DFT results

compound; symmetry; system; experimental value; functional; remark; result
SnSiO4; P-3m1; -; -; rigid-ion Morse (force field); -; "G_H 26.78 GPa; modulus of elasticity (Hill average) 73.23 GPa; elastic constant C11 120.9 GPa; elastic constant C12 64.16 GPa; elastic constant C13 70.32 GPa; elastic constant C33 201.4 GPa"
SnSi5C6; P3m1; -; -; GFN1-xTB (tight binding); -; "hole effective mass m_h* harmonically averaged over directions 1.193 mₑ; G_H 123.8 GPa; modulus of elasticity (Hill average) 308.0 GPa; elastic constant C11 396.1 GPa; elastic constant C12 127.4 GPa"
calcium lead titanium oxide (CaPbTi2O6); Amm2; -; Ca0.50Pb0.50TiO3 (alloy): static permittivity 525 (298 K, approximate, ~80 nm thick polycrystalline film); DFT-PBE; -; static dielectric constant ε_0 25.4
GeSi3; Pmm2; 3 GPa; -; GFN1-xTB (tight binding); -; V/N 21.8 A^3/atom
LaTiRu2O6; R3; -; -; MACE-MPA-0 (machine-learned potential); -; K_0 174 GPa
strontium tin lead oxide (Sr2SnPbO6); P4/mmm; -; -; DFT-PBE; doubtful; average DOS within approximately ±0.2 eV of the Fermi level 0.043 states/eV per atom
tin silicide (SnSi9); I-4m2; -; -; DFT-PBEsol; -; theoretical band gap 0.16 eV
zinc cadmium tin oxide (ZnCdSn2O6); R3; -; -; LAK; -; theoretical minimum direct energy gap 2.000 eV
Cd2Zn2S3Se; P3m1; -; -; DFT-r2SCAN; -; V/N 23.2 A^3/atom
hcp Li; P63/mmc; -; Li (phase not stated): bulk modulus 12 GPa (single crystal, 195 K, single-crystal elastic constants); PET-OMat-S (machine-learned potential); -; K_0 13 GPa
strontium hafnium vanadium oxide (Sr3HfVO7); I4mm; -; -; DFT-PBEsol; -; "volumetric mass density 6.234 g cm⁻³; ⟨d_NN⟩ 2.107 Å; a-axis lattice constant 3.978 Å; unit-cell parameter c 20.34 Å; ⟨d⟩ from the V site to its 6 NNs 1.958 Å"
cubic Mn3Ga; Fm-3m; +4.5% uniaxial strain along [110]; unstrained Mn3Ga (tetragonal, I4/mmm): density 7184 kg/m³ (300 K, from X-ray cell); DFT-PBEsol; -; "volumetric mass density 8.248 g cm⁻³; ⟨d_NN⟩ 2.463 Å; minimum distance from Mn to its nearest neighbors 2.462 Å; maximum first-shell bond length around manganese 2.513 Å; mean transverse strain ε_trans -1.253 %"
mercury bismuth bromide (Hg2BiBr); R-3m; -; -; PBE+D3(BJ); -; V/N 29.5 A^3/atom
face-centered cubic Ba; -; -; Ba (Im-3m): density 3.6 g/cm³ (298 K, from structural data); DFT-PBEsol; -; "volumetric mass density 3.873 g cm⁻³; ⟨d_NN⟩ 4.367 Å; a-axis lattice constant 6.176 Å; ⟨d⟩ from the Ba site to its 12 NNs 4.367 Å"
GeSi2C3; P3m1; -; -; MS2; -; theoretical band gap 0.00 eV
calcium silver germanide (Ca2AgGe); Amm2; -; -; DFT-PBEsol; -; V/N 24.8 A^3/atom
chromium silicide (CrSi2); P6422; +2.4% strain along [0001], no Poisson relaxation; -; DFT-r2SCAN; -; "⟨d_NN⟩ 2.496 Å; minimum distance from Si to its nearest neighbors 2.495 Å; maximum first-shell bond length around silicon 2.526 Å"
Al4PAs3; R3m; +3% (0001) biaxial strain; -; DFT-PBEsol; -; V/N 23.3 A^3/atom
niobium titanium nitride (Nb4TiN5); I4/mmm; -0.5% (100) biaxial strain; -; DFT-PBE; -; theoretical band gap 0.00 eV
KI; Pm-3m; -; bulk modulus 24.2 GPa (8-coordinate, high-pressure phase); PET-MAD-S 1.6 (machine-learned potential); -; K_0 15 GPa
Si2GeP4; P21/m; -; -; DFT-PBE; -; V/N 22.7 A^3/atom
GaVS2Se2; P-6m2; -; -; PBE+D3(BJ); -; theoretical band gap 0.00 eV
antiperovskite La3AlN; Pm-3m; -; -; MACE-MPA-0 (machine-learned potential); -; V/N 25.9 A^3/atom
Ge5SiN8; Pm; (100) in-plane biaxial strain of +2%, no out-of-plane cell relaxation; -; DFT-r2SCAN; -; theoretical minimum direct energy gap 2.589 eV